Computed values

PBEsol gives pyrite-type RuS2 (at 9 GPa) (remark: without LO-TO splitting) a highest-frequency Γ mode without LO–TO splitting of 466 cm⁻¹.